Simulation summary

[r²SCAN-D4//ωB97X-D3(BJ)] the gas-phase dissociative electron attachment e⁻ + BH2(iPr) → BH2 + iPr⁻ (remark: not checked against measurements): thermodynamic threshold (T = 0 K) = 4.24 eV
[B2GP-PLYP-D3(BJ)//ωB97X-D3(BJ)] process InClBr(g) + e⁻ → InBr(g) + Cl⁺(g) + 2e⁻ (remark: not checked against measurements): thermodynamic threshold (T = 0 K) = 14.70 eV
[ωB97M-V//ωB97X-D3(BJ)] gas-phase dissociative electron attachment e⁻ + AsH(tBu) → As(tBu) + H⁻ (remark: not checked against measurements): thermodynamic threshold (T = 0 K) = 2.17 eV
[ωB97M-V//ωB97X-D3(BJ)] gas-phase dissociative electron attachment e⁻ + Fe(CO)4(OH2) → Fe(CO)3(OH2)⁻ (as loosely held pieces) + CO (remark: not checked against measurements; the double hybrid and the other functionals disagree; a ground state's spin is unsure): thermodynamic threshold (T = 0 K) = -0.07 eV
[B2GP-PLYP-D3(BJ)//ωB97X-D3(BJ)] gas-phase dissociative ionization e⁻ + SnH2(NCMe) → SnH2 + MeCN⁺ + 2 e⁻, NCMe: acetonitrile (remark: not checked against measurements): thermodynamic threshold (T = 0 K) = 12.69 eV
[ωB97M-V//ωB97X-D3(BJ)] dissociative electron capture by gaseous CF₃NF₂ to form the CF₃⁻ anion and neutral NF₂, parent molecule: pentafluoromethylamine (remark: not checked against measurements): thermodynamic threshold (T = 0 K) = 0.90 eV
[PBE0-D3(BJ)//ωB97X-D3(BJ)] gas-phase dissociative electron attachment e⁻ + GeCl2(SMe2) → GeCl(SMe2) + Cl⁻ (remark: not checked against measurements): thermodynamic threshold (T = 0 K) = 0.47 eV
[B2GP-PLYP-D3(BJ)//ωB97X-D3(BJ)] gas-phase dissociative ionization e⁻ + CoEt(CO)3 → Co(CO)3 + C2H5⁺ + 2 e⁻ (remark: not checked against measurements; the double hybrid and the other functionals disagree; spin-contaminated): thermodynamic threshold (T = 0 K) = 11.58 eV
[B2GP-PLYP-D3(BJ)//ωB97X-D3(BJ)] gas-phase EI fragmentation IF₅ + e⁻ → [IF₄]⁺ + F + 2e⁻ (remark: not checked against measurements): thermodynamic threshold (T = 0 K) = 13.41 eV
[r²SCAN-D4//ωB97X-D3(BJ)] gas-phase dissociative electron attachment e⁻ + InMe2(CH2Ph) → InMe2⁻ + CH2Ph (remark: not checked against measurements): thermodynamic threshold (T = 0 K) = 0.79 eV
[r²SCAN-D4//ωB97X-D3(BJ)] gas-phase dissociative electron attachment e⁻ + InCl(OEt) → InCl + OEt⁻ (remark: not checked against measurements): thermodynamic threshold (T = 0 K) = -0.41 eV
[r²SCAN-D4//ωB97X-D3(BJ)] loss of Br⁻ from MnBr(CO)₄ on gas-phase electron attachment to leave neutral Mn(CO)₄ (remark: not checked against measurements; a ground state's spin is unsure): thermodynamic threshold (T = 0 K) = 0.01 eV